{"compound": "GdSi2", "space_group": "P6/mmm", "method": "r2SCAN", "elastic constant (C11) [GPa]": 137, "elastic constant (C12) [GPa]": 102, "elastic constant (C13) [GPa]": 45.1, "elastic constant (C33) [GPa]": 146, "elastic constant (C44) [GPa]": 65.2}